{"formula": "tetragonal CuWPN₄", "sg": "No. 82", "xc": "DFT-PBE", "crystal density [g/cm3]": 6.30, "energy relative to competing phases [meV/atom]": 162, "cohesive energy Ec [eV per atom]": 5.31}
{"formula": "MgBe3SiC3", "sg": "P21/m", "xc": "DFT (r2SCAN)", "r2SCAN electronic dielectric constant": 6.79}
{"formula": "Y9Zr4Rh4Sb13", "sg": "Imm2", "xc": "DFT-PBEsol", "crystal density [g/cm3]": 6.87, "N(EF) [per eV per atom]": 0.12}
{"formula": "Na2Tl4PbBi", "sg": "I4/mmm", "xc": "DFT-PBEsol", "mean atomic volume [Å³ per atom]": 27.8}
{"formula": "cubic LiPd₃NbTe₄", "sg": "No. 215", "xc": "DFT-PBE", "net magnetic moment μ [μB/atom]": 0.00}
{"formula": "monoclinic BiCrF₈", "sg": "No. 15", "xc": "r2SCAN+U", "calculated lowest direct bandgap [eV]": 2.22}
{"formula": "Mn2Pd", "sg": "Pnma", "xc": "DFT (r2SCAN)", "crystal density [g/cm3]": 8.11, "energy relative to competing phases [meV/atom]": 31, "cohesive energy Ec [eV per atom]": 3.85, "N(EF) [per eV per atom]": 0.54}
{"formula": "tetragonal AgInSiTe₄", "sg": "No. 82", "xc": "HSE06+D3", "calculated lowest direct bandgap [eV]": 1.83, "crystal density [g/cm3]": 6.04}
{"formula": "orthorhombic Li₅TiP₃", "sg": "No. 44", "xc": "DFT (r2SCAN)", "mean atomic volume [Å³ per atom]": 16.8}
{"formula": "monoclinic MgCrO₃", "sg": "No. 7", "xc": "r2SCAN+U+rVV10", "mean atomic volume [Å³ per atom]": 9.5}
{"formula": "tetragonal yttrium oxide iodide (YOI)", "sg": "No. 129", "xc": "G₀W₀@r2SCAN (with r2SCAN's spin-orbit coupling added)", "calculated direct QP gap (G₀W₀+SOC) [eV]": 5.31, "calculated Eg,dir − Eg (G0W0+SOC) [eV]": 0.14}
{"formula": "triclinic Na₄Fe₂O₅", "sg": "No. 2", "xc": "hybrid DFT (HSE06)", "Eg (HSE06) [eV]": 3.72}
{"formula": "tetragonal Cs₅GdS₄", "sg": "No. 105", "xc": "DFT-PBE", "crystal density [g/cm3]": 3.40, "energy relative to competing phases [meV/atom]": 44, "cohesive energy Ec [eV per atom]": 3.26}
{"formula": "orthorhombic disodium peroxide (Na₂O₂)", "sg": "No. 62", "xc": "DFT (r2SCAN)", "net magnetic moment μ [μB/atom]": 0.00}
{"formula": "Rb2PtBr6", "sg": "P63mc", "xc": "r2SCAN+rVV10", "mean atomic volume [Å³ per atom]": 30.8}
{"formula": "cubic Sr₂HgSn", "sg": "No. 225", "xc": "hybrid DFT (HSE06)", "ΔEf [eV per atom]": -0.69}
{"formula": "hexagonal ordered Zr₀.₅Ti₀.₅B₂", "sg": "No. 191", "xc": "DFT (r2SCAN)", "crystal density [g/cm3]": 5.37, "energy relative to competing phases [meV/atom]": 19, "cohesive energy Ec [eV per atom]": 6.93, "N(EF) [per eV per atom]": 0.11}
{"formula": "orthorhombic AuGaTe₂", "sg": "No. 72", "xc": "DFT (r2SCAN)", "crystal density [g/cm3]": 7.10, "energy relative to competing phases [meV/atom]": -15, "cohesive energy Ec [eV per atom]": 3.00}
{"formula": "monoclinic MnFeF₆", "sg": "No. 14", "xc": "a test of r2SCAN+U's magnetic order (no splitting calculated)", "mean AM spin splitting at the HSE06 level [eV]": 0.000}
{"formula": "tetragonal YCoIn₅", "sg": "No. 123", "xc": "DFT (r2SCAN)", "G [GPa]": 40.4, "E [GPa]": 103}
{"formula": "NaAuHfF6", "sg": "P-6", "xc": "DFT (r2SCAN)", "calculated VBM–CBM gap [eV]": 2.07}
{"formula": "cubic Bi₆MgZr₆F₄₄", "sg": "No. 216", "xc": "PBE0", "calculated lowest direct bandgap [eV]": 7.73, "calculated band gap in the presence of spin-orbit coupling [eV]": 6.67, "crystal density [g/cm3]": 4.12, "energy relative to competing phases [meV/atom]": 30}
{"formula": "trigonal FeIrCl₆", "sg": "No. 163", "xc": "r2SCAN+U+rVV10", "calculated lowest direct bandgap [eV]": 1.26}
{"formula": "monoclinic Mn₃Br₄Cl₄", "sg": "No. 12", "xc": "r2SCAN+rVV10", "ΔEf [eV per atom]": -1.23}
{"formula": "double perovskite La₂FeCrO₆", "sg": "No. 148", "xc": "r2SCAN+rVV10", "mean atomic volume [Å³ per atom]": 11.8}
{"formula": "monoclinic Y₂CdO₂Cl₄", "sg": "No. 11", "xc": "DFT (r2SCAN)", "G [GPa]": 17, "E [GPa]": 42}
{"formula": "orthorhombic Rb₇Mn₂F₁₁", "sg": "No. 65", "xc": "r2SCAN+U", "crystal density [g/cm3]": 3.83, "energy relative to competing phases [meV/atom]": 54}
{"formula": "triclinic FeGa₂SiO₆", "sg": "No. 2", "xc": "DFT-PBE", "crystal density [g/cm3]": 4.92, "energy relative to competing phases [meV/atom]": 110, "cohesive energy Ec [eV per atom]": 5.20, "N(EF) [per eV per atom]": 0.02}
{"formula": "enargite-type copper(I) tetrathiophosphate", "xc": "an optimally tuned hybrid with spin-orbit coupling", "calculated VBM–CBM gap [eV]": 2.35}
{"formula": "trigonal Mg₃O(OH)₄", "sg": "No. 164", "xc": "hybrid DFT (HSE06)", "calculated lowest direct bandgap [eV]": 5.63}
{"formula": "cubic Ac₂BiAs", "sg": "No. 227", "xc": "hybrid DFT (HSE06)", "calculated VBM–CBM gap [eV]": 0.00}
{"formula": "monoclinic cadmium orthovanadate (Cd₃V₂O₈)", "sg": "No. 12", "xc": "DFT (r2SCAN)", "ΔEf [eV per atom]": -2.04}